First-principles data

- SiH3Cl adsorbed on Co/Si-terminated CoSi(100) precovered with 0.6 iPr-dad per nm², 1.56 nm² cell, iPr-dad: 1,4-diisopropyl-1,4-diazabutadiene: rev-vdW-DF2 (remark: it may split as it lands) closest Si(ads)–Co(surf) contact 2.23 angstrom, closest H(ads)–Co(surf) contact 1.53 angstrom, closest Cl(ads)–Co(surf) contact 2.36 angstrom, d_max(Si-H) within the adsorbate 1.85 angstrom, r(Si–Cl) within the adsorbate 2.30 angstrom